Calculated properties

With r2SCAN, we obtain for substitutional Cr on the Si site at the Lomer dislocation core in silicon (Fd3̄m) (Burgers vector 1/2⟨110⟩, line along ⟨110⟩, glide plane (001), core structure: 5/7 ring, one defect per 15.4 Å of line) (remark: this method missed its lab check; may be much too strong, as the cell's other dislocations add to the shear; the crystal between the cell's cores is strongly sheared) a defect–dislocation interaction energy at E_F = E_g/2 above the VBM, attraction counted as positive, charge -1 at the core and 0 in bulk of 0.98 eV, a dislocation binding energy of the defect with charge 0, positive if attractive of 0.68 eV and a dislocation binding energy of the defect with charge -1, positive if attractive of 1.36 eV.
With r2SCAN, we obtain for sodium interstitial at the C-core 30-degree Shockley partial in silicon carbide (F4̄3m) (Burgers vector 1/6⟨112⟩, line along ⟨110⟩, glide plane (111), core structure: glide set, with its core atoms paired along the line, one defect per 12.3 Å of line) (remark: this method missed its lab check in Si) a defect–dislocation interaction energy, attraction counted as positive, Fermi energy 0.49 eV above the valence band edge of 4.49 eV and a defect–dislocation interaction energy, attraction counted as positive, Fermi energy 1.72 eV above the valence band edge of 4.51 eV.